| compound | space group | case | theory | E<sub>ord</sub> (MLIP energies, cells relaxed with the MLIP and not DFT) [meV/atom] |
|---|---|---|---|---|
| YScPt<sub>2</sub> | Pmmn | pair: Sc Y | a learned potential, in random cells that it relaxed and DFT didn't | -4 |